Calculated properties

Crystal & Case & Theory & Remark & Result \\
\hline
zinc-blende SiC (3C, F-43m) containing 7.6×10²⁰ Ga atoms/cm³ in place of 1.56% of the C atoms & neutral dopants in a periodic supercell, undoped r2SCAN lattice parameters, without SOC & LAK on r2SCAN geometries & not checked against measurements & computed mean energy of the second-lowest majority-spin impurity band in the gap (above the valence band edge) 1.04 eV; computed bottom of the second-lowest majority-spin impurity band in the gap (above the valence band edge) 0.89 eV; computed top of the second-lowest majority-spin impurity band in the gap (above the valence band edge) 1.18 eV; filling of the second-lowest majority-spin impurity band in the gap 100 %; share on Ga of the second-lowest majority-spin impurity band in the gap 29 %; percentage of the second-lowest-energy majority-spin dopant-induced gap band residing on atoms next to gallium 24 % \\
3C-SiC (F-43m) containing 1.8×10²¹ cm⁻³ of substitutional Al_C (3.7% of the C sublattice) & neutral dopants in a periodic supercell, undoped r2SCAN lattice parameters, without SOC & LAK on r2SCAN geometries & not checked against measurements; the valence band edge is ill-defined & computed mean energy of the second-lowest majority-spin impurity band in the gap (above the valence band edge) 1.29 eV; computed bottom of the second-lowest majority-spin impurity band in the gap (above the valence band edge) 0.99 eV; computed top of the second-lowest majority-spin impurity band in the gap (above the valence band edge) 1.60 eV; filling of the second-lowest majority-spin impurity band in the gap 100 %; share on Al of the second-lowest majority-spin impurity band in the gap 21 %; percentage of the second-lowest-energy majority-spin dopant-induced gap band residing on atoms next to aluminum 30 % \\